Computed values

orthorhombic BiSbO3 (space group Imma, orthorhombic) | DFT (r2SCAN) | ρ 7.02 g/cc | atomization energy per atom 4.01 eV per atom
tetragonal In2Ti4N (space group I4_1/amd, tetragonal) | DFT (r2SCAN) | ρ 6.48 g/cc | formation energy ΔEcp relative to the most competing phases 17 meV atom⁻¹ | atomization energy per atom 4.82 eV per atom | density of states at the Fermi level 0.36 per eV per atom
orthorhombic W7Ni3O20 (space group Cmmm, orthorhombic) | DFT (r2SCAN) | ρ 9.19 g/cc | atomization energy per atom 6.23 eV per atom
rhombohedral CuGeO3 (space group R-3, rhombohedral) | r2SCAN+U | ρ 3.58 g/cc | formation energy ΔEcp relative to the most competing phases 42 meV atom⁻¹; vs experiment: CuGeO3 (Pmma): density = 5.11 g/cm³
monoclinic Nb2BiS4 (space group C2/m, monoclinic) | r2SCAN+rVV10 | ρ 5.67 g/cc | formation energy ΔEcp relative to the most competing phases 8 meV atom⁻¹ | atomization energy per atom 5.16 eV per atom | density of states at the Fermi level 0.48 per eV per atom
SiC (space group P42/mnm) | DFT (r2SCAN) | ρ 3.09 g/cc | atomization energy per atom 6.36 eV per atom; vs experiment: SiC (phase not stated): density = 3200 kg/m³, or 3.2 g/cm³ (filament), cohesive energy = 295 kcal/mol (four-coordinate structure)
Na2Zr6O6N3 (space group P-31m) | DFT (r2SCAN) | ρ 5.50 g/cc | formation energy ΔEcp relative to the most competing phases 77 meV atom⁻¹ | atomization energy per atom 6.59 eV per atom | density of states at the Fermi level 0.21 per eV per atom
BeCN2 (space group P21/c) | DFT (r2SCAN) | ρ 2.70 g/cc | formation energy ΔEcp relative to the most competing phases -80 meV atom⁻¹ | atomization energy per atom 5.84 eV per atom
orthorhombic LuO2H (space group Amm2, orthorhombic) | DFT (r2SCAN) | ρ 7.78 g/cc | formation energy ΔEcp relative to the most competing phases 171 meV atom⁻¹ | atomization energy per atom 5.75 eV per atom
trigonal Ir12Co12Mn2B (space group P3, trigonal) | DFT (r2SCAN) | ρ 15.16 g/cc | formation energy ΔEcp relative to the most competing phases 101 meV atom⁻¹ | atomization energy per atom 5.74 eV per atom | density of states at the Fermi level 0.78 per eV per atom
monoclinic Ta5Sn3O15 (space group Pc, monoclinic) | DFT (r2SCAN) | ρ 7.76 g/cc | formation energy ΔEcp relative to the most competing phases 98 meV atom⁻¹ | atomization energy per atom 6.59 eV per atom | density of states at the Fermi level 0.13 per eV per atom
tetragonal HgAg2GeS4 (space group I-42m, tetragonal) | DFT (r2SCAN) | ρ 5.53 g/cc | formation energy ΔEcp relative to the most competing phases 11 meV atom⁻¹ | atomization energy per atom 3.01 eV per atom; vs experiment: HgAg2GeS4 (orthorhombic): density = 5.629 g/cm³ (X-ray density)